compound  case  theory  largest C-Pt-S angle [degrees]
gaseous Pt(CO)3(SMe2)⁺  doublet, cation of: tricarbonyl(dimethyl sulfide)platinum  ωB97X-D3(BJ)  150